Relaxed structures from a DFT study of the aqueous cleavage of the Si-O bond of Si(OH)3-OSi(NH2)3 (a cluster model of silicon oxynitride) by OH⁻; 3 further explicit waters

They can include metastable forms and fragments. Learned potentials proposed many of the starting structures.

The reactants' complex (16 H, 3 N, 8 O and 2 Si atoms, charge -1, singlet), relaxed in B3LYP-D4 in a continuum of water:
29
pbc="F F F"
N 2.38 -0.822 -0.56
Si 1.3 0.312 0.183
N 0.753 1.334 -1.091
N 1.834 1.379 1.431
O 0.177 -0.641 0.875
Si -1.337 -0.828 1.523
O -1.142 -1.367 3.085
O -1.974 -2.166 0.793
O -2.191 0.502 1.399
O 0.788 -2.059 -2.541
O -0.738 2.695 2.008
O -2.119 1.041 -1.229
O -1.89 -1.656 -1.906
H 2.674 -1.613 0.014
H 3.202 -0.436 -1.026
H 1.013 1.104 -2.049
H 0.783 2.343 -0.952
H 2.039 0.968 2.343
H 2.558 2.06 1.201
H -1.056 -0.677 3.758
H -1.981 -2.103 -0.195
H -2.257 0.889 -0.249
H 1.385 -1.625 -1.871
H -1.312 1.905 1.795
H 0.174 2.361 1.851
H -2.01 -0.684 -1.777
H -1.146 1.204 -1.272
H 1.031 -1.656 -3.389
H -0.94 -1.765 -2.151

The products' complex (16 H, 3 N, 8 O and 2 Si atoms, charge -1, singlet), relaxed in B3LYP-D4 in a continuum of water:
29
pbc="F F F"
N -2.885 -1.287 -1.671
Si -1.792 -0.183 -0.956
N -2.257 -0.011 0.701
N -1.645 1.458 -1.524
O -0.316 -0.852 -1.211
Si 1.592 1.739 0.406
O 1.743 0.563 -0.66
O 0.24 2.652 0.157
O 2.806 2.877 0.367
O 1.613 1.183 1.968
O -0.088 -0.927 2.332
O 0.804 -2.803 0.435
O 3.223 -1.504 0.003
H -3.889 -1.141 -1.583
H -2.661 -1.716 -2.566
H -2.368 0.929 1.078
H -2.997 -0.614 1.057
H -2.484 2.038 -1.461
H -1.248 1.574 -2.457
H 0.508 -0.267 -1.01
H -0.441 2.262 -0.46
H 3.689 2.569 0.616
H 1.031 0.398 2.138
H -0.856 -0.603 1.795
H 0.272 -1.662 1.783
H 3.678 -1.286 0.83
H 1.726 -2.468 0.332
H 0.301 -2.246 -0.203
H 2.699 -0.672 -0.235

An intermediate (16 H, 3 N, 8 O and 2 Si atoms, charge -1, singlet), relaxed in B3LYP-D4 in a continuum of water:
29
pbc="F F F"
N -1.803 -1.047 -0.928
Si -1.282 0.108 0.252
N -1.716 -0.374 1.859
N -1.97 1.643 -0.156
O 0.333 0.184 0.197
Si 1.702 1.362 0.089
O 2.082 0.632 -1.407
O 2.339 0.703 1.512
O 3.114 2.413 0.029
O 0.671 2.693 0.084
O -0.494 -2.975 2.121
O 0.073 -0.365 -3.032
O 1.323 -2.367 0.027
H -1.534 -2.021 -0.783
H -2.783 -1.014 -1.207
H -1.299 0.158 2.624
H -2.71 -0.503 2.054
H -2.709 2.016 0.439
H -2.18 1.85 -1.132
H 2.883 1.007 -1.797
H 1.772 0 1.855
H 2.972 3.184 -0.536
H -0.288 2.477 0.032
H -0.952 -2.099 2.088
H 0.167 -2.906 1.399
H 0.801 -0.008 -2.472
H -0.623 -0.618 -2.38
H 1.013 -1.426 0.022
H 1.097 -2.706 -0.851
